Crystal, Case, Method, Remark, "E_a for desorption of the gaseous product (Arrhenius, 250 °C) [eV]", Common logarithm of k_des in s⁻¹ for the volatile product at 250 °C
amorphous SiO2 with 4.1 OH per nm², "reaction O-H* + Ir(acac)3 → O-Ir(acac)2* + Hacac (Ir(acac)3 = tris(acetylacetonato)iridium) at a full inhibitor layer of (dimethylamino)trimethylsilane (bound by SiMe3(NMe2) + H* → SiC3H9* + C2H7N; 2.8 per nm²), less one molecule per cell,, 1.45 nm² cell, gas at 10 Pa", transition-state theory on HSE06-D3(BJ)//r²SCAN+rVV10, not checked against measurements; one patch of a glass that a learned potential made; the slab has a lower form; with estimated vibrations, 0.75, 10.6
amorphous Si3N4 with 4.3 NH2 and 4.3 NH per nm², "reaction Co(CO)3(NO) → Co(CO)2(NO)* + CO, 1.16 nm² cell, gas at 10 Pa", transition-state theory on HSE06-D3(BJ)//r²SCAN+rVV10, not checked against measurements; its edge-sharing tetrahedra may be unusually reactive; its electronic state is in doubt; one patch of a glass that a learned potential made; the slab has a lower form, 0.15, 12.4